First-principles data

compound  case  functional  remark  length of its N-Si bond to the surface (before the kick) [Å]  mean N-H bond length within the group (before the kick) [Å]  total Bader charge of the group (before the kick) [e]  Bader charge of the kicked N (before the kick) [e]  mean Bader charge of the Si bonded to it (before the kick) [e]
NH$_2$- and NH-terminated a-Si$_3$N$_4$ (rearranged structure)  recoil ejection of NH2 from the surface, kick along the outward normal to the group NH2 as a whole, which has 1 N-Si bond to the surface and whose N lies 0.75 Å below the highest atom, 1.16 nm² cell at 0 K  DFT-r2SCAN  a learned potential made the glass  1.69  1.01  -0.75  -1.63  3.06